The (1 1 0) surface plane of Pt₃Pd₂ in I4/mmm, no. 139 (film thickness 7.8 Å) was studied in HSE06, where its vacuum work function equals 5.43 eV.
A neutral Hᵢ center in GdCu₂O₄ in I4₁/a, no. 88 (pure-element reservoirs, 28-atom supercell) was studied in PBEsol, where its E_form equals -0.04 eV.